First-principles data

* TiWHf2O8 (Pm), Nb_Hf defect (site 1 of 2), 1 of 4 replaced: PBEsol+DMFT largest local d moment surviving at long times in the paramagnet 0.304 μ_B, instantaneous d-shell moment (maximum over sites) 1.358 μ_B
* Al4Pd3Mn (P4/mmm), Re_Mn defect, 1 of 4 replaced: PBEsol+DMFT largest local d moment surviving at long times in the paramagnet 2.319 μ_B, instantaneous d-shell moment (maximum over sites) 2.766 μ_B
* niobium tetratelluride (C2/c): PBEsol+DMFT largest local d moment surviving at long times in the paramagnet 0.062 μ_B, instantaneous d-shell moment (maximum over sites) 1.734 μ_B
* Co8Ta3Ti (P-4m2), Zr_Ta defect (next to 12 Co and 4 Ta), 1 of 6 replaced: PBEsol+DMFT largest local d moment surviving at long times in the paramagnet 0.287 μ_B, instantaneous d-shell moment (maximum over sites) 1.621 μ_B
* CoFe3Mn (Cmmm): PBEsol+DMFT largest local d moment surviving at long times in the paramagnet 2.112 μ_B, instantaneous d-shell moment (maximum over sites) 2.506 μ_B
* C54 Al2Ru: PBEsol+DMFT largest local d moment surviving at long times in the paramagnet 0.000 μ_B, instantaneous d-shell moment (maximum over sites) 1.405 μ_B
* V2Nb2Ta3N7 (P3m1), Sn_Nb defect (site 1 of 2), 12.5% Sn-doped: PBEsol+DMFT largest local d moment surviving at long times in the paramagnet 0.081 μ_B, instantaneous d-shell moment (maximum over sites) 1.694 μ_B
* CoBa2N2(010) (C2/m), d_slab = 5.6 Å: PBEsol+DMFT largest local d moment surviving at long times in the paramagnet 1.388 μ_B, instantaneous d-shell moment (maximum over sites) 1.929 μ_B, quasiparticle mass enhancement 2.863